First-principles data

| crystal | space group | theory | ΔH_f [eV per atom] | experimental value |
|---|---|---|---|---|
| Tl2O3 | Fddd | r²SCAN | -0.64 | Tl2O3 (Ia-3): formation enthalpy -390.6 kJ/mol, or -0.8097 eV/atom (298 K) |